Ba<sub>3</sub>FeNb<sub>2</sub>O<sub>9</sub> (C2/m)
functional: r2SCAN+U
E<sub>f</sub>: -3.09 eV atom⁻¹